DFT results

[PBE+D3(BJ)] W4S7Se (P3m1), +1% biaxial strain in the (0001) plane (remark: doubtful): average electron effective mass = 0.44 m_e
[PET-MAD-S 1.6 (machine-learned potential)] zircon (ZrSiO₄), uniaxially strained by -3% along [110]: strain energy per atom = 4.647 meV/atom, σ (uniaxial, tension positive) = -4.551 GPa
[vdW-DF-C09] trigonal CdMnSSe (No. 156), alternating spin-up and spin-down (0001) planes: largest local spin magnetic moment μ_spin = 4.505 Bohr magnetons
[r2SCAN meta-GGA] Al₂TeSe, two-dimensional structure (remark: doubtful): electron affinity (EA) = 3.58 eV
[DFT (PBEsol)] cubic Fe₃Ni (No. 221), lattice parameters set to Fe₃Pt values: mean density of states in a window of roughly ±0.2 eV centred on E_F = 1.205 states/eV per atom, average Fermi velocity = 2.560 10⁵ m/s, DOS spin polarization near E_F = -75.16 %, c11 = 99.66 GPa, c12 = 120.4 GPa, c44 = 37.18 GPa
[MACE-MPA-0 (machine-learned potential)] tetragonal Fe₉PtNi₂ (No. 123) (remark: without LO-TO splitting): maximum zone-center phonon frequency (no LO-TO splitting) = 256 cm^-1
[PET-OMat-S (machine-learned potential)] monoclinic PdNi₃GeSi₃ (No. 6): formation energy per atom = -0.42 eV/atom
[DFT (PBEsol)] monoclinic CoNi₂B₃ (No. 12), pressure: 6 GPa: volume = 7.6 A^3/atom
[DFT (PBE)] rhombohedral Li₂CoMn₃O₈ (No. 166), uniaxially strained by +1% along [112̄0]: average transverse strain = -0.278 %
[DFT (PBE)] tetragonal Mg₃SSe₂ (No. 119) (remark: without LO-TO splitting): maximum zone-center phonon frequency (no LO-TO splitting) = 344 cm^-1
[DFT (PBEsol)] tetragonal Co₂CuAl (No. 123): volume = 11.1 A^3/atom
[DFT (PBE)] NaCl-type potassium bromide, pressure: 3 GPa: hole effective mass (harmonic mean over directions) = 1.128 m_e